Simulation summary

## ordered Ba₀.₅Ca₀.₅F₂ in P4/mmm, (001) biaxial strain, ε = +2%
DFT-LDA results
conduction-band effective mass: 0.59 m0

## ordered Cd₀.₅Zn₀.₅Te in P3m1
r2SCAN+D3(BJ) results
GH: 18.24 GPa
aggregate Young's modulus Y (VRH): 48.32 GPa
elastic modulus C11: 69.60 GPa
elastic modulus C12: 34.72 GPa
elastic modulus C13: 28.56 GPa